{"formula": "4H-SiC(0001), with one H on each top Si atom, after replacing 12.2 H per nm² by I", "case": "reaction H(surface) + 1/2 I2(g) → I(surface) + 1/2 H2(g), 0.98 nm² cell", "xc": "r2SCAN+rVV10", "remark": "this method missed its lab check on metals; a rebuilt layer, which a real surface needn't reach; on the hexagonally stacked one of this polytype's two terraces", "mean differential reaction energy over the range from zero to this coverage [eV]": 0.68}
{"formula": "wurtzite GaN", "sg": "P63mc, No. 186", "case": "complex formed by a P substitutional on N and a N-site vacancy (P(N)–V(N)), net spin 1 μB at charge +2 and 0 μB at charge +1", "xc": "HSE06", "remark": "one charge is never the lowest (negative U)", "mass-weighted displacement ΔQ between charge states +2 and +1 [amu^½ Å]": 3.30, "ΔR_max between charge states +2 and +1 [Å]": 0.23}
{"formula": "gas-phase conversion of MoF5 to Mo(OOH)F4 via protonolysis by H2O2 with release of HF", "xc": "transition-state theory with Eckart tunneling on r2SCAN-D4//ωB97X-D3(BJ)", "remark": "the same calculation in ωB97M-V missed its lab check on rates", "decadic logarithm of the reaction rate constant in cm³ per molecule per second at 100 °C in the high-pressure limit": -11.9, "decadic logarithm of the reaction rate constant in cm³ per molecule per second at 200 °C in the high-pressure limit": -12.5, "decadic logarithm of the reaction rate constant in cm³ per molecule per second at 300 °C in the high-pressure limit": -12.8, "decadic logarithm of the reaction rate constant in cm³ per molecule per second at 400 °C in the high-pressure limit": -13.0}
{"formula": "Pca2₁ ZrO2 with 12.5% Al on cation sites, compensated by vacancies on 3.12% of O sites", "case": "(111) film at +2% biaxial strain, one quasi-random Zr28Al4O62 cell, uniform polarization reversal with oxygen crossing the cation planes, through Pbcm", "xc": "PBEsol", "remark": "the same calculation in r2SCAN+rVV10 missed its lab check; the polar phase is strongly distorted; real films switch at far lower fields", "homogeneous-switching coercive field from the path's steepest slope, forward [MV/cm]": 16.8, "intrinsic switching field from the maximum slope of the energy path, backward [MV/cm]": 11.4}
{"formula": "elementary step SiH3N(CH3)2* → SiH2N(CH3)2* + H* on the Si termination of tetragonal WSi2(112) at 14.5 nm⁻² F precoverage", "case": "1.24 nm² cell", "xc": "RPBE//rev-vdW-DF2", "remark": "the layer has a lower arrangement that the search missed; the surface itself rearranges; the layer rearranges into a higher form than its reference, and a lower one may exist; may include a further rebuilding of the surface; any barrier to entering the layer is left out", "transition-state level on the energy profile, with the gas-phase reactant as zero [eV]": 2.16}
{"formula": "amorphous In-Ga-Zn-O (In:Ga:Zn = 2:3:1)", "case": "Zn atom (bonded to 5 O; to 4 O without the defect; 2.46 Å from the defect) at interstitial H (charge -1; as a hydroxyl; nearest metals Ga at 2.3 Å, Zn at 2.5 Å, Zn at 2.8 Å, Ga at 2.9 Å and In at 2.9 Å)", "xc": "r2SCAN", "remark": "such values missed their lab check; a learned potential made the glass; it may ionize in a larger cell; metals trap two of the electrons, and in HSE06 such forms are almost never as stable as charge +1", "zinc-67 quadrupolar coupling C_Q [MHz]": 23.2, "η (EFG)": 0.58}
{"formula": "monoclinic HfO2", "sg": "P21/c, No. 14", "case": "complex formed by a Sn substitutional on Hf and the Li interstitial (Sn(Hf)–Li(i)), charge 0, spin 1/2, about C1 symmetry, nucleus: Sn with 6 O at 2.05 to 2.45 Å and 1 Li at 2.40 Å, part of the defect and with the most spin", "xc": "r2SCAN on HSE06 geometries", "remark": "this charge is never the stable one", "Voronoi atomic spin population ρ [electrons]": 0.381}
{"formula": "amorphous In-Zn oxide (In:Zn = 1:2)", "case": "In atom (bonded to 6 O; 3.68 Å from the defect) at interstitial H (charge -1; as H on metal; nearest metals Zn at 1.6 Å, Zn at 1.8 Å, Zn at 2.5 Å, In at 2.9 Å and Zn at 3.3 Å)", "xc": "HSE06 on r2SCAN geometries", "remark": "such values missed their lab check, which had only other elements; a learned potential made the glass; usually not the lowest form at this charge", "indium-115 quadrupolar coupling C_Q [MHz]": -152}
{"formula": "amorphous phase of InGaZnO4 (3 K/ps quench)", "case": "O atom (bonded to 1 Ga and 3 Zn; 3.97 Å from the defect) at an O vacancy holding one H (charge +1; as H on metal; the missing O was bonded to 2 In and 2 Zn; nearest metals Zn at 1.9 Å, In at 2.0 Å, Zn at 2.3 Å, In at 2.4 Å and Ga at 3.4 Å)", "xc": "HSE06 on r2SCAN geometries", "remark": "such values missed their lab check; a learned potential made the glass; the sign means little, as η is near 1", "¹⁷O quadrupolar coupling constant C_Q [MHz]": -2.96}
{"formula": "S-vacancy–2H complex near the interface of an amorphous HfO2 overlayer on monolayer MoS2", "case": "1.5 Å into the monolayer MoS2 from interface 1", "xc": "HISS", "remark": "one site in one model; not checked against measurements", "total binding energy with respect to 2 isolated H atoms (positive = stable), with the charge state held at -2 [eV]": 4.27}
{"formula": "HfZrO4", "sg": "Pc", "case": "W on Hf's site next to a vacancy of Hf, polar orthorhombic phase, Hf and Zr in alternate (001) planes, charge -3, spin 1/2, about C1 symmetry, nucleus: Zr with 7 O at 1.94 to 2.46 Å, 3.87 Å from the atom with the most spin", "xc": "r2SCAN on HSE06 geometries", "remark": "hardly checked against measurements for such a metal; the isotropic part lacks core polarization; in a test radical the isotropic part was over 25% off the all-electron value", "b(⁹¹Zr) (axial hf coupling, A∥ = a + 2b) [MHz]": -0.61}
{"formula": "In on 1L 1T-SnS2 (one adsorbed atom)", "xc": "PBEsol", "remark": "the same calculation in r2SCAN+rVV10 missed its lab check on metal adatoms", "adsorption energy relative to the free atom (negative = bound) [eV]": -2.569}
{"formula": "clean Ir(111)", "case": "band of the C-H stretch of CH3 bonded to N (the lower in wavenumber of 2 such; 3 modes per cell) at the reacting site after the step Ti(NMe2)4 → Ti(NMe2)3* + NMe2*, 1.0 nm² cell", "xc": "r2SCAN+rVV10", "remark": "such values missed their lab check in r2SCAN+rVV10; the product may have lower forms", "intensity-weighted average harmonic wavenumber [cm-1]": 2889, "anharmonic wavenumber estimated from a Morse potential [cm-1]": 2748, "harmonic frequency of the deuterated isotopologue (D replacing H) [cm-1]": 2085}
{"formula": "Zn4SeS3", "sg": "P-43m, No. 215", "case": "P substitutional on S (P(S)), an ordered alloy", "xc": "HSE06", "remark": "not checked against measurements", "free-to-bound emission linewidth at room temperature (electron capture in charge state 0) [eV]": 0.38}
{"formula": "NH-terminated TiN(111) (1 ML of NH on the sites of the next N layer)", "case": "C atom (bonded to O, and to N of the surface) of intact adsorbed CO, coverage 1.08 per nm²", "xc": "r2SCAN ΔSCF on r2SCAN+rVV10 geometries", "remark": "its lab check passed, but had no case like this; an idealized termination; a bond of the surface opens", "C 1s core-level binding energy relative to EF (calibrated against one experimental peak) [eV]": 288.02}
{"formula": "Ga-Zn-O in the amorphous phase (Ga:Zn at. ratio 5:1)", "case": "O atom (bonded to 3 Ga; 2.77 Å from the defect) at an O vacancy (charge 0; the missing O was bonded to 3 Ga; nearest metals Ga at 1.5 Å, Ga at 1.5 Å, Ga at 2.4 Å, Ga at 2.9 Å and Ga at 3.3 Å)", "xc": "r2SCAN", "remark": "not checked against measurements; a learned potential made the glass; with the core hole its sign may differ", "initial-state oxygen 1s core-electron binding energy minus its mean value in the film without defects [eV]": -0.04, "O 1s binding energy shift without final-state effects, relative to the same atom in the absence of the defect [eV]": 0.12}